First-principles data

We ran PET-MAD-S 1.6 (machine-learned potential) on orthorhombic CdMg3SeTe2S in Pmm2 and found that its v_t (polycrystal) is 2.037 km/s and its Debye temperature from elastic wave velocities is 220.9 K.

We ran MACE-MPA-0+D3(BJ) (machine-learned potential) on a nanosheet of 1T-SnSSe (4 layers) and found that its cleavage energy E_cl is 0.39 J/m2.